First-principles data

MACE-MPA-0 (machine-learned potential) predicts that D022 VAl3 (uniaxially strained by -1.6% along [110]) has a softest optical mode frequency at q = 0 (negative if unstable) of 201.7 cm⁻¹. DFT-LDA predicts that InBPSb (space group P3m1) has a softest optical mode frequency at q = 0 (negative if unstable) of 58.26 cm⁻¹. DFT (PBEsol) gives ordered CdS0.5Te0.5 (space group R-3m) a softest optical mode frequency at q = 0 (negative if unstable) of 61.26 cm⁻¹. DFT-LDA gives MgB2 (magnesium boride) (space group P6/mmm) (at the lattice parameters of LuB2) a softest optical mode frequency at q = 0 (negative if unstable) of 275.4 cm⁻¹.